Calculated properties

Calculations on InAgCsFrCl6 (space group F-43m) with HSE06 yield a theoretical band-gap energy of 2.5 eV. Calculations on CdMgSe2 (space group Cm) with WC yield a theoretical band-gap energy of 1.5 eV. Calculations on MgLuNS (space group P4/mmm) with r²SCAN yield a V/N of 16 Å³ per atom. Calculations on W2NbZrC2 (space group Pm) with r²SCAN yield a V/N of 14 Å³ per atom.